Computed values

HSE06 gives a neutral strontium vacancy in Na₂SrO₂ [P3̄m1] (45-atom supercell, referenced to the pure elements) (remark: doubtful: it includes the strain energy of another functional's geometry) a formation energy E_f of 8.63 eV. WC gives neutral antisite selenium on the cadmium sublattice in pyrite-type CdSe₂ [Pa3̄] (supercell of 24 atoms, under selenium-rich conditions) (remark: doubtful: it includes the strain energy of another functional's geometry) a formation energy E_f of 1.63 eV.